First-principles data

nitrogen incorporated in place of oxygen in the amorphous InGaZnO4 network (O site with d(O–Zn) = 1.91 Å and d(O–In) = 2.09, 2.18, 2.27 Å in the defect-free cell) was studied in HSE06 (relaxed in HSE06) (remark: a learned potential made the glass; not checked against measurements, and a related check on crystals missed; one site in one model), where its effective correlation energy U equals 0.53 eV.